Computed values

When Si incorporated on the O sublattice in cubic scandia is calculated with HSE (remark: the host's gap may be too narrow), the charge-state transition level (4+/3+) referenced to the VBM is 3.75 eV, the charge-state transition level (4+/3+) under the CBM is 1.97 eV, the charge-state transition level (3+/0) referenced to the VBM is 3.85 eV and the charge-state transition level (3+/0) under the CBM is 1.86 eV.

We ran HSE on an Al-site vacancy adjacent to a N-site vacancy in wurtzite aluminum nitride (N↑ − N↓ equivalent to 1 μB at q = +3 and 0 μB at q = +2, higher-lying local minimum at q = +2) (remark: the spin is unsure; may be a broken-symmetry spin state) and found that its charge-state transition level (3+/2+) referenced to the VBM is 0.46 eV and its charge-state transition level (3+/2+) under the CBM is 5.14 eV.

We ran HSE06 + a hydrogenic model with r2SCAN's band mass on Hf incorporated on the Sr sublattice in Aurivillius-phase SBT [#36] (remark: spin-orbit coupling matters here, and is left out; less sure for a partly filled d or f shell; the host's gap is unsure) and found that its charge-state transition level (2+/+) referenced to the VBM is 3.76 eV, its charge-state transition level (2+/+) under the CBM is 0.00 eV, its charge-state transition level (+/0) referenced to the VBM is 3.76 eV and its charge-state transition level (+/0) under the CBM is 0.00 eV.

When vanadium incorporated on the Mg sublattice in magnesia [#225] (net spin moment: 1 μB for charge +2, 2 μB for charge +1) is calculated with HSE, the charge-state transition level (2+/+) referenced to the VBM is 1.81 eV and the charge-state transition level (2+/+) under the CBM is 4.73 eV.

When As on B's site next to As on B's site in cubic BAs [F-43m] (in its lowest form at each charge) is calculated with HSEsol (remark: the spin is unsure; the pair may not be bound; not checked against measurements), the charge-state transition level (2+/+) referenced to the VBM is 0.71 eV, the pressure derivative of the (+2/+1) level position above the valence-band maximum is -8 meV/GPa and the ∂(E_CBM − ε(+2/+1))/∂P is 2 meV/GPa.

When a freestanding 2H-phase WSe2 monolayer with one W atom replaced by Ti under 2% in-plane biaxial compression is calculated with r2SCAN+rVV10 with spin–orbit coupling (remark: such values missed their lab check), the charge-state transition level (0/-) referenced to the VBM is 0.47 eV, the charge-state transition level (0/-) under the CBM is 0.95 eV, the ε(0/-1) − E_vac is -4.55 eV, the charge-state transition level (-/2-) referenced to the VBM is 1.30 eV, the charge-state transition level (-/2-) under the CBM is 0.12 eV and the ε(-1/-2) − E_vac is -3.73 eV.

When N incorporated on the O sublattice adjacent to Ta incorporated on the Hf sublattice in baddeleyite-type hafnia (on O bonded to 4 Hf at 2.20 Å on average, magnetization 1 μB per cell at charge +1 and 0 μB per cell at charge 0, not the lowest-energy form at charge +1) is calculated with HSE (remark: one charge is never the lowest (negative U)), the charge-state transition level (+/0) referenced to the VBM is 1.21 eV and the charge-state transition level (+/0) under the CBM is 4.51 eV.

When Sb incorporated on the Hf sublattice in HZO [#7] (N↑ − N↓ equivalent to 0 μB at q = -3 and 1 μB at q = -4, higher-lying local minimum at q = -4) is calculated with r²SCAN (remark: one charge is never the lowest (negative U); the same atoms are lower as another defect; one charge would lose its carrier to a band; the host itself traps this carrier about as well; this method missed its lab check), the charge-state transition level (3-/4-) referenced to the VBM is 4.73 eV and the charge-state transition level (3-/4-) under the CBM is -0.27 eV.

We ran r²SCAN on Zr incorporated on the La sublattice adjacent to an O-site vacancy in hexagonal lanthana [#164] (minimum-energy configuration at every charge state) (remark: its two charges lie on unlike sites or axes; not checked against measurements) and found that its charge-state transition level (2+/+) referenced to the VBM is 3.51 eV, its pressure derivative of the (+2/+1) level position above the valence-band maximum is 26 meV/GPa and its ∂(E_CBM − ε(+2/+1))/∂P is -24 meV/GPa.

When Nb incorporated on the Al sublattice in CuAu-ordered AlGaAs2 (ordered alloy) is calculated with HSE (remark: less sure for a partly filled d or f shell; a charge may not be stable), the charge-state transition level (2+/+) referenced to the VBM is 0.00 eV and the charge-state transition level (2+/+) under the CBM is 1.85 eV.

We ran HSE on O incorporated on the N sublattice adjacent to a N-site vacancy in beta-silicon nitride (N sites: CN = 3 to Si, d_avg = 1.73 Å, and CN = 3 to Si, d_avg = 1.74 Å, M = 0 μB (q = 0), 1 μB (q = -1), metastable at q = 0) and found that its charge-state transition level (0/-) referenced to the VBM is 3.31 eV and its charge-state transition level (0/-) under the CBM is 2.46 eV.

When Al on Sn's site next to Ta on Sn's site in rutile SnO2 [P42/mnm] (in its lowest form at each charge) is calculated with HSE (remark: not checked against measurements), the charge-state transition level (+/0) referenced to the VBM is 0.39 eV, the pressure derivative of the (+1/0) level position above the valence-band maximum is -7 meV/GPa and the ∂(E_CBM − ε(+1/0))/∂P is 62 meV/GPa.

We ran HISS on Si incorporated on the Ga sublattice adjacent to an interstitial H atom in wurtzite gallium(III) nitride (net spin moment: 1 μB for charge +1, 0 μB for charge 0) (remark: one charge is never the lowest (negative U); the pair isn't bound at some charges; this method missed its lab check) and found that its charge-state transition level (+/0) referenced to the VBM is 1.67 eV and its charge-state transition level (+/0) under the CBM is 2.39 eV.

When Cl incorporated on the O sublattice adjacent to an Al-site vacancy in corundum (aluminum oxide) (minimum-energy configuration at every charge state) is calculated with HSE (remark: not checked against measurements), the charge-state transition level (-/2-) referenced to the VBM is 2.07 eV, the pressure derivative of the (-1/-2) level position above the valence-band maximum is 9 meV/GPa and the ∂(E_CBM − ε(-1/-2))/∂P is 43 meV/GPa.

We ran DD-RSH-CAM on Te incorporated on the Se sublattice in Zn4SeS3 [#215] (ordered alloy) (remark: a charge may not be stable) and found that its charge-state transition level (2+/0) referenced to the VBM is 0.15 eV and its charge-state transition level (2+/0) under the CBM is 3.55 eV.

We ran r2SCAN+rVV10 with spin–orbit coupling on an adatom of F on free-standing monolayer WS2 (2H) under 4% biaxial tension (remark: such values missed their lab check) and found that its charge-state transition level (+/0) referenced to the VBM is 0.22 eV, its charge-state transition level (+/0) under the CBM is 0.76 eV, its ε(+1/0) − E_vac is -5.45 eV, its charge-state transition level (0/-) referenced to the VBM is 0.75 eV, its charge-state transition level (0/-) under the CBM is 0.24 eV and its ε(0/-1) − E_vac is -4.92 eV.

We ran DD-r2SCAN on Ti incorporated on the B sublattice in zinc-blende boron nitride (minimum-energy configuration at every charge state) (remark: not checked against measurements) and found that its charge-state transition level (0/-) referenced to the VBM is 5.76 eV, its pressure derivative of the (0/-1) level position above the valence-band maximum is 8 meV/GPa and its ∂(E_CBM − ε(0/-1))/∂P is -4 meV/GPa.

We ran HSE on Ca on Al's site in GaAlSb2 [P-4m2] (an ordered alloy) (remark: spin-orbit coupling matters here, and is left out; may be too deep; not checked against measurements) and found that its charge-state transition level (0/-) referenced to the VBM is 0.17 eV and its charge-state transition level (0/-) under the CBM is 0.92 eV.

We ran DD-RSH-CAM + a hydrogenic model with r2SCAN's band mass on interstitial Si in galena (PbS) [Fm-3m] (remark: a lower state may be missing; spin-orbit coupling matters here, and is left out; this method missed its lab check) and found that its charge-state transition level (2+/+) referenced to the VBM is 0.59 eV, its charge-state transition level (2+/+) under the CBM is 0.00 eV, its charge-state transition level (+/0) referenced to the VBM is 0.59 eV and its charge-state transition level (+/0) under the CBM is 0.00 eV.

When Na incorporated on the Ge sublattice in Ge4Se3S [#2] (chemically ordered alloy, 2i lattice site, coordination shell of 1 S and 2 Se with mean radius 2.53 Å) is calculated with HSE06 + a hydrogenic model with r2SCAN's band mass (remark: not checked against measurements), the charge-state transition level (0/-) referenced to the VBM is 0.04 eV and the charge-state transition level (0/-) under the CBM is 1.42 eV.

We ran HSE06 + a hydrogenic model with r2SCAN's band mass on Se incorporated on the P sublattice in zinc-blende boron phosphide [#216] (remark: this method missed its lab check) and found that its charge-state transition level (+/0) referenced to the VBM is 1.91 eV and its charge-state transition level (+/0) under the CBM is 0.06 eV.

We ran r²SCAN on Sn interstitial in a-HfO2 (most stable site in each amorphous cell, cell-averaged) (remark: not checked against measurements; a learned potential made the glass) and found that its charge-state transition level (4+/2+) referenced to the VBM is 1.56 eV.

When Ta on Sb's site in BiSbTe3 [P2/m] (an ordered alloy) is calculated with HSE (remark: an unsure finite-size correction; spin-orbit coupling matters here, and is left out; less sure for a partly filled d or f shell; a charge may not be stable; this method missed its lab check), the charge-state transition level (2+/+) referenced to the VBM is 0.39 eV, the charge-state transition level (2+/+) under the CBM is 0.24 eV, the charge-state transition level (+/0) referenced to the VBM is 0.56 eV and the charge-state transition level (+/0) under the CBM is 0.08 eV.

We ran HSE on C incorporated on the Hf sublattice in zircon-type hafnium orthosilicate (remark: a charge may not be stable; the carriers may be the host's own; the host's gap may be too narrow) and found that its charge-state transition level (2+/+) referenced to the VBM is 1.11 eV and its charge-state transition level (2+/+) under the CBM is 6.13 eV.